Simulation summary

Cd3Mn3Se4Te2 (No. 156) | PBEsol+DMFT (remark: not the ground state) | largest screened d-shell local moment in the paramagnetic phase: 4.835 Bohr magnetons | maximum instantaneous local moment of a d shell: 4.852 Bohr magnetons
CaCo2GeP (I4mm) | PBEsol+DMFT | largest screened d-shell local moment in the paramagnetic phase: 0.198 Bohr magnetons | maximum instantaneous local moment of a d shell: 1.378 Bohr magnetons | m*/m_band: 1.352